Computed values

3C-SiC:N (F-43m, 1.56% of C sites, [N] = 7.6×10²⁰ cm⁻³), periodic dopants in charge state q = 0, undoped lattice parameters from r2SCAN, w/o SOC
functional: LAK on r²SCAN geometries
remark: not checked against measurements
Fermi energy measured from the bottom of the conduction band in the dopant-free host with as many added electrons and a uniform neutralizing background: 0.411 eV

hexagonal GaN (P63mc) with Si substituting for 6.25% of the Ga atoms (2.7×10²¹ cm⁻³), periodic dopants in charge state q = 0, undoped lattice parameters from r2SCAN, w/o SOC
functional: LAK on r²SCAN geometries
remark: not checked against measurements
Fermi energy measured from the bottom of the conduction band in the dopant-free host with as many added electrons and a uniform neutralizing background: 1.865 eV

hexagonal ZnO (P63mc) with Nb substituting for 2.78% of the Zn atoms (1.2×10²¹ cm⁻³), periodic array of neutral dopants, at the undoped r2SCAN lattice, site symmetry m, no spin-orbit coupling
functional: TASK on r²SCAN geometries
remark: not checked against measurements; another form is close in energy, and other methods may prefer it
EF relative to the CB edge (undoped host, rigid bands, equal number of added electrons): 1.139 eV
density of states at EF with the host bands unperturbed and EF shifted to give the same electron concentration: 2e+21 per eV per cm³

F-43m phase of SiGe with Sb-for-Si substitution at 6.25% of the Si positions (doping level 1.5×10²¹ cm⁻³), periodically doped ordered alloy, neutral impurities, r2SCAN cell parameters from before doping, excluding SOC
functional: TASK on r²SCAN geometries
remark: not checked against measurements
EF relative to the CB edge (undoped host, rigid bands, equal number of added electrons): 0.369 eV
density of states at EF with the host bands unperturbed and EF shifted to give the same electron concentration: 6.4e+21 per eV per cm³

3C-SiC (F-43m) with Bi on 6.25% of the C sites (3.0×10²¹ cm⁻³), periodic array of neutral dopants, at the undoped r2SCAN lattice, no spin-orbit coupling
functional: TASK on r²SCAN geometries
remark: not checked against measurements
Fermi energy measured from the bottom of the conduction band in the dopant-free host with as many added electrons and a uniform neutralizing background: 1.040 eV

SiGe (F-43m) with Bi replacing 3.12% of the Si atoms (7.3×10²⁰ cm⁻³), periodically doped ordered alloy, neutral impurities, r2SCAN cell parameters from before doping, excluding SOC
functional: r2SCAN
remark: not checked against measurements
Fermi energy measured from the bottom of the conduction band in the dopant-free host with as many added electrons and a uniform neutralizing background: 0.234 eV

heavily As-doped 4H-SiC (P6_3mc) with 2.08% substitution on the Si sublattice (1.0×10²¹ cm⁻³), charge-neutral periodic doping, quasicubic site bonded to 4 carbon atoms, cell fixed to the undoped r2SCAN lattice, dopant site symmetry 3m, no spin-orbit interaction
functional: LAK on r²SCAN geometries
remark: not checked against measurements; another form is close in energy, and other methods may prefer it
EF − EC: 0.308 eV

heavily doped Si (Fd-3m) with Sb substituting for 0.781% of the host atoms (3.9×10²⁰ cm⁻³), periodic dopants in charge state q = 0, undoped lattice parameters from r2SCAN, w/o SOC
functional: r2SCAN
remark: not checked against measurements
EF relative to the CB edge (undoped host, rigid bands, equal number of added electrons): 0.163 eV
density of states at EF with the host bands unperturbed and EF shifted to give the same electron concentration: 4.4e+21 per eV per cm³

β-phase Ga2O3 (C2/m) doped on O sites to Cl/(Cl + O) = 1.67 at.% (9.5×10²⁰ Cl atoms/cm³), periodic array of neutral dopants, site beside 3 Ga (1 of them tetrahedral), at the undoped r2SCAN lattice, no spin-orbit coupling
functional: LAK on r²SCAN geometries
remark: not checked against measurements
EF − EC: 1.015 eV

3C-SiC:As (F-43m, 0.926% of Si sites, [As] = 4.5×10²⁰ cm⁻³), periodic dopants in charge state q = 0, undoped lattice parameters from r2SCAN, w/o SOC
functional: LAK on r²SCAN geometries
remark: not checked against measurements
EF relative to the CB edge (undoped host, rigid bands, equal number of added electrons): 0.295 eV
density of states at EF with the host bands unperturbed and EF shifted to give the same electron concentration: 2.4e+21 per eV per cm³

3C-SiC:As (F-43m, 0.926% of C sites, [As] = 4.5×10²⁰ cm⁻³), periodic dopants in charge state q = 0, undoped lattice parameters from r2SCAN, w/o SOC
functional: TASK on r²SCAN geometries
remark: not checked against measurements
EF relative to the CB edge (undoped host, rigid bands, equal number of added electrons): 0.324 eV
density of states at EF with the host bands unperturbed and EF shifted to give the same electron concentration: 2.2e+21 per eV per cm³

GaAs (F-43m) with Sn replacing 3.7% of the Ga atoms (8.1×10²⁰ cm⁻³), periodic dopants in charge state q = 0, undoped lattice parameters from r2SCAN, w/o SOC
functional: HSE06 on r²SCAN geometries
remark: not checked against measurements; the sampled k-points may miss some valleys
EF − EC: 0.783 eV

GaAs (F-43m) with S replacing 3.12% of the As atoms (6.9×10²⁰ cm⁻³), periodic dopants in charge state q = 0, undoped lattice parameters from r2SCAN, w/o SOC
functional: LAK on r²SCAN geometries
remark: not checked against measurements
EF relative to the CB edge (undoped host, rigid bands, equal number of added electrons): 0.593 eV
density of states at EF with the host bands unperturbed and EF shifted to give the same electron concentration: 4.2e+21 per eV per cm³

P-doped 3C-SiC (F-43m) with 3.7% of the C sites substituted (1.8×10²¹ cm⁻³), periodic dopants in charge state q = 0, undoped lattice parameters from r2SCAN, w/o SOC
functional: HSE06 on r²SCAN geometries
remark: not checked against measurements
EF − EC: 0.726 eV

heavily antimony-doped SnO2 (P42/mnm) with 3.12% tin-site substitution (8.6×10²⁰ cm⁻³), periodic dopants in charge state q = 0, undoped lattice parameters from r2SCAN, w/o SOC
functional: TASK on r²SCAN geometries
remark: not checked against measurements
Fermi energy measured from the bottom of the conduction band in the dopant-free host with as many added electrons and a uniform neutralizing background: 1.040 eV

Hf-substituted InGaZnO4 (R3m, 11.1% of the In sublattice, 1.4×10²¹ cm⁻³), Ga/Zn layer-ordered crystal, periodic neutral dopants on Cs sites, pristine r2SCAN cell, no SOC
functional: r2SCAN
remark: not checked against measurements; another form is close in energy, and other methods may prefer it
EF − EC: 1.288 eV

Ge-substituted InGaZnO4 (R3m, 11.1% of the Zn sublattice, 1.4×10²¹ cm⁻³), layered Ga/Zn ordering, periodically repeated neutral impurities, r2SCAN lattice of the pure host crystal, spin-orbit coupling not included
functional: HSE06 on r²SCAN geometries
remark: not checked against measurements
EF − EC: 1.978 eV

ZnO (P63mc) with Sb on 2.78% of the Zn sites (1.2×10²¹ cm⁻³), periodic array of neutral dopants, at the undoped r2SCAN lattice, site symmetry 3m, no spin-orbit coupling
functional: LAK on r²SCAN geometries
remark: not checked against measurements; another form is close in energy, and other methods may prefer it
Fermi energy measured from the bottom of the conduction band in the dopant-free host with as many added electrons and a uniform neutralizing background: 1.185 eV

InGaZnO4 (R3m) with Ge on 11.1% of the Ga sites (1.4×10²¹ cm⁻³), crystal with Ga and Zn in separate layers, periodic array of neutral dopants, at the undoped r2SCAN lattice, no spin-orbit coupling
functional: TASK on r²SCAN geometries
remark: not checked against measurements
EF − EC: 1.252 eV

Si-substituted InGaZnO4 (R3m, 25% of the Ga sublattice, 3.1×10²¹ cm⁻³), layered Ga/Zn ordering, periodically repeated neutral impurities, r2SCAN lattice of the pure host crystal, spin-orbit coupling not included
functional: TASK on r²SCAN geometries
remark: not checked against measurements
Fermi energy measured from the bottom of the conduction band in the dopant-free host with as many added electrons and a uniform neutralizing background: 1.933 eV

hexagonal ZnO (P63mc) with Al substituting for 6.25% of the Zn atoms (2.6×10²¹ cm⁻³), periodic dopants in charge state q = 0, undoped lattice parameters from r2SCAN, w/o SOC
functional: HSE06 on r²SCAN geometries
remark: not checked against measurements
Fermi energy measured from the bottom of the conduction band in the dopant-free host with as many added electrons and a uniform neutralizing background: 1.854 eV

P6₃mc phase of ZnO with 2.08% of its zinc atoms replaced by aluminum (8.8×10²⁰ cm⁻³), periodic dopants in charge state q = 0, undoped lattice parameters from r2SCAN, w/o SOC
functional: TASK on r²SCAN geometries
remark: not checked against measurements
Fermi energy measured from the bottom of the conduction band in the dopant-free host with as many added electrons and a uniform neutralizing background: 0.987 eV

SnO2 (P42/mnm) with H on 2.08% of the O sites (1.1×10²¹ cm⁻³), periodic array of neutral dopants, at the undoped r2SCAN lattice, no spin-orbit coupling
functional: TASK on r²SCAN geometries
remark: not checked against measurements; the Fermi level is uncertain
EF − EC: 0.832 eV

heavily doped Si (Fd-3m) with Bi substituting for 1.56% of the host atoms (7.7×10²⁰ cm⁻³), periodic dopants in charge state q = 0, undoped lattice parameters from r2SCAN, w/o SOC
functional: LAK on r²SCAN geometries
remark: not checked against measurements
Fermi energy measured from the bottom of the conduction band in the dopant-free host with as many added electrons and a uniform neutralizing background: 0.233 eV

In2O3:H (Ia-3, 4.17% of O sites, [H] = 1.9×10²¹ cm⁻³), periodic dopants in charge state q = 0, undoped lattice parameters from r2SCAN, w/o SOC
functional: HSE06 on r²SCAN geometries
remark: not checked against measurements
Fermi energy measured from the bottom of the conduction band in the dopant-free host with as many added electrons and a uniform neutralizing background: 1.774 eV

3C-SiC (F-43m) with Te on 0.926% of the C sites (4.5×10²⁰ cm⁻³), periodic array of neutral dopants, at the undoped r2SCAN lattice, no spin-orbit coupling
functional: TASK on r²SCAN geometries
remark: not checked against measurements
EF relative to the CB edge (undoped host, rigid bands, equal number of added electrons): 0.501 eV
density of states at EF with the host bands unperturbed and EF shifted to give the same electron concentration: 2.9e+21 per eV per cm³

Si (Fd-3m) with As on 1.56% of the Si sites (7.7×10²⁰ cm⁻³), periodic array of neutral dopants, at the undoped r2SCAN lattice, no spin-orbit coupling
functional: LAK on r²SCAN geometries
remark: not checked against measurements
EF − EC: 0.218 eV

Sb-doped 3C-SiC (F-43m) with 6.25% of the Si sites substituted (3.0×10²¹ cm⁻³), periodic dopants in charge state q = 0, undoped lattice parameters from r2SCAN, w/o SOC
functional: TASK on r²SCAN geometries
remark: not checked against measurements
EF − EC: 1.010 eV

Si3Ge (P-4m2) containing 1.5×10²¹ As atoms/cm³ in place of 4.17% of the Si atoms, ordered alloy, periodic array of neutral dopants, site beside 2 Si and 2 Ge, at the undoped r2SCAN lattice, site symmetry mm2, no spin-orbit coupling
functional: LAK on r²SCAN geometries
remark: not checked against measurements; another form is close in energy, and other methods may prefer it; the sampled k-points may miss some valleys
Fermi energy measured from the bottom of the conduction band in the dopant-free host with as many added electrons and a uniform neutralizing background: 0.492 eV

InGaZnO4 (R3m) with Si on 25% of the In sites (3.1×10²¹ cm⁻³), crystal with Ga and Zn in separate layers, periodic array of neutral dopants, at the undoped r2SCAN lattice, no spin-orbit coupling
functional: LAK on r²SCAN geometries
remark: not checked against measurements
Fermi energy measured from the bottom of the conduction band in the dopant-free host with as many added electrons and a uniform neutralizing background: 1.961 eV

heavily doped Ge (Fd-3m) with Bi substituting for 1.85% of the host atoms (8.1×10²⁰ cm⁻³), neutral dopants arranged periodically, fixed undoped r2SCAN cell, without spin-orbit interaction, Ec evaluated at L
functional: r2SCAN
remark: not checked against measurements; the sampled k-points may miss some valleys
EF − EC: 0.433 eV

InP (F-43m) with Si replacing 3.7% of the In atoms (7.3×10²⁰ cm⁻³), periodic doping, neutral charge state, lattice vectors held at pristine r2SCAN+rVV10 values, SOC off
functional: TASK on r²SCAN geometries
remark: not checked against measurements
EF relative to the CB edge (undoped host, rigid bands, equal number of added electrons): 0.762 eV
density of states at EF with the host bands unperturbed and EF shifted to give the same electron concentration: 4.3e+21 per eV per cm³